First-principles data

1. AgGa2AsS2 (P63mc): TASK theoretical TASK band gap indirectness (E_dir − E_g) 0.00 eV
2. HgZnSnS4 (I-4): TASK theoretical TASK band gap indirectness (E_dir − E_g) 0.00 eV
3. InAsSe3 (C2/m): TASK theoretical TASK band gap indirectness (E_dir − E_g) 0.02 eV
4. zinc beryllium telluride (ZnBe3Te4) (Pmn21): TASK theoretical TASK band gap indirectness (E_dir − E_g) 0.32 eV
5. Cu2InGaS4 (I-42m): TASK theoretical TASK band gap indirectness (E_dir − E_g) 0.00 eV
6. rubidium sodium niobium selenide (RbNaNb2Se4) (P63/mmc): TASK theoretical TASK band gap indirectness (E_dir − E_g) 0.27 eV
7. calcium titanium oxide (CaTi2O5) (Cmcm): TASK theoretical TASK band gap indirectness (E_dir − E_g) 0.05 eV
8. AgGaGeSe4 (I-4): TASK theoretical TASK band gap indirectness (E_dir − E_g) 0.08 eV
9. delta-GeS2: TASK theoretical TASK band gap indirectness (E_dir − E_g) 0.01 eV
10. half-Heusler LiCdAs (F-43m): TASK theoretical TASK band gap indirectness (E_dir − E_g) 0.00 eV
11. BeSiSb2 (I-42d): TASK theoretical TASK band gap indirectness (E_dir − E_g) 0.47 eV
12. Mg2CdAs2 (P-3m1): TASK theoretical TASK band gap indirectness (E_dir − E_g) 0.58 eV
13. HfSnGeS4 (Pnma): TASK theoretical TASK band gap indirectness (E_dir − E_g) 0.03 eV
14. thorium nitride (Th3N4) (I-43d): TASK theoretical TASK band gap indirectness (E_dir − E_g) 0.00 eV
15. SiP (P63/mmc): TASK theoretical TASK band gap indirectness (E_dir − E_g) 1.43 eV
16. wurtzite BeO: TASK theoretical TASK band gap indirectness (E_dir − E_g) 0.00 eV
17. calcium gallium aluminum oxide (Ca2GaAlO5) (Ima2): TASK theoretical TASK band gap indirectness (E_dir − E_g) 0.00 eV
18. NaCl-type NdN: TASK (remark: 4f levels left out) theoretical TASK band gap indirectness (E_dir − E_g) 0.06 eV
19. LiBe11NbO13 (P3m1): TASK theoretical TASK band gap indirectness (E_dir − E_g) 0.60 eV
20. barium tin sulfide (Ba3SnS4) (R3m): TASK theoretical TASK band gap indirectness (E_dir − E_g) 0.00 eV
21. magnesium sulfide (MgS2) (Pa-3): TASK theoretical TASK band gap indirectness (E_dir − E_g) 0.00 eV
22. rocksalt ScN: TASK theoretical TASK band gap indirectness (E_dir − E_g) 1.00 eV
23. BaGe2O5 (Cmce): TASK theoretical TASK band gap indirectness (E_dir − E_g) 0.00 eV
24. ThAgPO (P4/nmm): TASK theoretical TASK band gap indirectness (E_dir − E_g) 0.31 eV
25. AgInSiSe4 (I-4): TASK theoretical TASK band gap indirectness (E_dir − E_g) 0.07 eV
26. LiCaMgPTe (P3m1): TASK theoretical TASK band gap indirectness (E_dir − E_g) 0.87 eV
27. Se6S2 (P21/c): TASK theoretical TASK band gap indirectness (E_dir − E_g) 0.00 eV
28. cadmium zinc tin telluride (CdZnSnTe4) (I-4): TASK theoretical TASK band gap indirectness (E_dir − E_g) 0.07 eV
29. InGa2Se4 (Cc): TASK theoretical TASK band gap indirectness (E_dir − E_g) 0.06 eV
30. 2H-WSe2 (P63/mmc): TASK theoretical TASK band gap indirectness (E_dir − E_g) 0.36 eV
31. yttrium indium nitride (Y2InN3) (Immm): TASK theoretical TASK band gap indirectness (E_dir − E_g) 0.37 eV
32. AlTiSbO6 (P42nm): TASK theoretical TASK band gap indirectness (E_dir − E_g) 0.00 eV